First-principles data

Formula  Symmetry  Case  Method  Remark  Step dipole moment per repeat unit (positive when it reduces the work function) [D]
Ni  No. 225  [010]-oriented step edge on the (100) face, no reconstruction, monolayer-high, from the (301) vicinal surface with 5.2 Å wide terraces  GGA-PBEsol  such dipoles came out smaller than the few measured ones  0.178
W  No. 229  [01-1]-oriented step edge, as found on vicinal surfaces inclined toward (111), on the (211) face, no reconstruction, monolayer-high, from the (322) vicinal surface with 9.1 Å wide terraces  r²SCAN+rVV10 on rescaled PBEsol geometries  run without spin, though a magnetic state lies lower; such dipoles came out smaller than the few measured ones  0.176